First-principles data

compound, symmetry, theory, computed band gap E_g [eV]
C17H13N3O6, P-1, r2SCAN+rVV10, 1.87
Sr2ZnAs2, P-6m2, HSE06, 0.00